DFT results

When a neutral Mo vacancy in NbMoSe3Te (P3m1) (24-atom cell, from the pure elements) is calculated with r2SCAN+D3(BJ), the energy of formation is 5.32 eV.
When a neutral gallium-on-phosphorus antisite (Ga_P) in ordered Ga0.75Al0.25P0.25As0.75 (Pm) (relative to the pure elements, supercell of 32 atoms) is calculated with PET-OMat-S+D3(BJ) (machine-learned potential), the energy of formation is 2.49 eV.
We ran MACE-MPA-0 (machine-learned potential) on a neutral silicon-on-germanium antisite (Si_Ge) in ordered Sn0.5GeSi1.5N4 (C2) (relative to the pure elements, supercell of 28 atoms) and found that its energy of formation is -2.19 eV.
When a neutral tin-on-sulfur antisite (Sn_S) (5-fold site) in PbSnS2 (Amm2) (relative to the pure elements, supercell of 24 atoms) is calculated with r2SCAN+rVV10, the energy of formation is 2.88 eV.
When a neutral vacancy on the aluminum sublattice (V_Al) (site 3 of 4) in kyanite (Al2SiO5) (relative to the pure elements, supercell of 32 atoms) is calculated with DFT (PBEsol), the energy of formation is 12.90 eV.
We ran DFT (PBE) on neutral hydrogen in an interstitial position (H_i) in BiAsO4 (P2_1/c) (relative to the pure elements, supercell of 24 atoms) (remark: doubtful: it includes the strain energy of another functional's geometry) and found that its energy of formation is 0.80 eV.
We ran DFT (PBE) on a neutral carbon interstitial (C_i) in diamond (C) (relative to the pure elements, supercell of 32 atoms) and found that its energy of formation is 11.34 eV.
When a neutral N interstitial in Ta5NbN6 (Cm) (24-atom cell, from the pure elements) is calculated with DFT (PBE), the energy of formation is 1.04 eV.